Simulation summary

1. hcp osmium, at a pressure of 2 GPa: PBE (ρλ)_ab 6.458 10⁻¹⁶ Ω m², bulk resistivity × MFP, c direction 4.374 10⁻¹⁶ Ω m²